{"formula": "product complex of the gas-phase silylation MnCp2 + SiH4 → Mn(SiH3)Cp + CpH", "case": "sextet", "xc": "r²SCAN-D4//ωB97X-D3(BJ)", "remark": "not checked against measurements; a ground state's spin is unsure", "relative enthalpy at 298 K (vs. separated reactants) [kJ mol⁻¹]": 70.9}